* Rh3 V2 (Immm, no. 71): PET-OMAD-S (machine-learned potential) atomic volume 13.3 A^3/atom
* H4 Pd1 Rb2 (I4/mmm, no. 139): SOGGA me* 0.85 m₀
* Ca6 Hf1 S6 Se2 (Fm-3m, no. 225): evGW0@r²SCAN theoretical band gap Eg 4.12 eV
* AgHg2InS4 (Cm), (010) surface, 10.3 Å film: HSEsol theoretical band gap Eg 1.71 eV
* Ag1 Al2 Co1 (Fm-3m, no. 225), (110) slab, 6.4 Å film: DFT-r2SCAN average nearest-neighbor distance 2.550 angstrom, film thickness (nucleus to nucleus) 4.548 angstrom, minimum atomic pair distance r_min 2.469 angstrom
* La2AgCu (Pmc21): WC average DOS within approximately ±0.2 eV of the Fermi level 0.775 states/eV per atom
* 1T-ZrTe2 (P-3m1), Lu substituting for Zr, 1 in 9: HSE06+D3(BJ) average DOS within approximately ±0.4 eV of the Fermi level 0.150 states/eV per atom
* Ba2 Bi1 O6 Os1 (R-3, no. 148), sulfur atom occupying an oxygen lattice site (SO), 1 in 18: DFT-r2SCAN (remark: not the ground state; doubtful: two programs disagree under PBEsol) substitutional energy 2.48 eV
* PtSbAs (P213), (001) surface, 15.6 Å film: revTPSS (remark: doubtful: it includes the strain energy of another functional's geometry) γ_surf 1.00 J/m^2
* Br3 Cs1 Sr1 (R3c, no. 161), (11-20) slab, 8.4 Å film: PBEsol+D3(BJ) (remark: doubtful: it includes the strain energy of another functional's geometry) γ_surf 0.35 J/m^2
* Mn5 Ta4 Ti1 (P4/mmm, no. 123): DFT-r2SCAN C33 468.0 GPa, C44 84.06 GPa, Poisson's ratio (Voigt–Reuss–Hill average) 0.293, longitudinal wave speed cL in a polycrystal 5.594 km s⁻¹, aggregate shear-wave velocity VS 3.024 km s⁻¹, Debye temperature from elastic constants 417.9 K
* Al2 In3 P3 Sb2 (Cm, no. 8), (010) slab, 4.2 Å film: HSEsol ionization potential (IP) 5.78 eV